First-principles data

monoclinic Pb2SrO2I2 [No. 12] ((001)-plane biaxial strain: +2%) was studied in hybrid DFT (HSE06), where its calculated band-gap energy equals 3.30 eV.
rhombohedral Al9LaSc2 [No. 166] was studied in DFT-PBEsol, where its heat of formation equals -0.37 eV atom⁻¹.
orthorhombic Al4Cu2RuIr [No. 35] was studied in mBEEF, where its average volume per atom equals 13.1 Å^3/atom.
BaSrAgBi [F-43m] (at 6 GPa) was studied in PBEsol+D3 (remark: without LO-TO splitting), where its highest-frequency Γ mode without LO–TO splitting equals 124 cm-1.
Within MACE-MPA-0+D3(BJ) (machine-learned potential), rhombohedral MgCaAsCl [No. 166] (6 GPa) is found to have an average volume per atom of 21.5 Å^3/atom.
Within hybrid DFT (HSE06), SnSiC [P-3m1] (+1.5% uniaxial strain along [1-100]) (remark: without LO-TO splitting) is found to have a highest-frequency Γ mode without LO–TO splitting of 887 cm-1.
monoclinic MoTi2Si2 [No. 12] was studied in PET-MAD-S 1.6 (machine-learned potential) (remark: doubtful: it relaxed to a cell whose proportions differ from the given one's by over 8%), where its average volume per atom equals 14.7 Å^3/atom.
Within MACE-MPA-0 (machine-learned potential), perovskite ScGdO3 (uniaxial strain ∥ [001]: -3%) is found to have a lowest Γ-point phonon frequency excluding acoustic modes (imaginary reported as negative) of 80.56 cm-1.